Task: estimate the hybrid DFT (HSE06) result for Be2AlO2N in R3m.
Answer: calculated smallest direct gap 6.87 eV